PBEsol predicts that Mn$_5$Se$_8$ (space group C2/m) has a net moment of 0.17 μB/atom.
PBEsol predicts that CoNiO$_3$ (space group R$\bar{3}$) (-4.5% equibiaxial strain in (0001), other strain components zero) has a net moment of 0.20 μB/atom.
r2SCAN+rVV10 predicts that CoPbH$_3$ (space group Cmcm) (remark: doubtful) has a net moment of 0.16 μB/atom.
PBE gives a two-dimensional (2D) nanosheet of VPtS$_2$Se$_2$ a net moment of 0.17 μB/atom.
PBE gives V$_2$RuFe (space group P4/mmm) (biaxially strained by -0.8% in the (100) plane) a net moment of 0.31 μB/atom.
PBE predicts that Li$_2$IrMoO$_6$ (space group R$\bar{3}$) has a net moment of 0.10 μB/atom.
HSE06 gives H$_4$MnO$_2$Br$_2$ (space group C2/m) (uniaxially strained by +1% along [010]) (remark: not the ground state) a net moment of 0.56 μB/atom.
PBEsol predicts that Ba$_2$CrVS$_6$ (space group P$\bar{3}$m1) has a net moment of 0.25 μB/atom.
PBE predicts that Fe$_2$Co$_4$TlGa (space group R$\bar{3}$m) has a net moment of 1.28 μB/atom.
PBE predicts that MnCuZnAl (space group P4mm) (under an applied pressure of 12 GPa) has a net moment of 0.56 μB/atom.
LDA gives CoCu$_2$Sn (space group P4/mmm) a net moment of 0.00 μB/atom.
PBE+D3(BJ) gives YMoSe$_3$ (space group P3m1) (uniaxially strained by -0.75% along [11$\bar{2}$0]) a net moment of 0.24 μB/atom.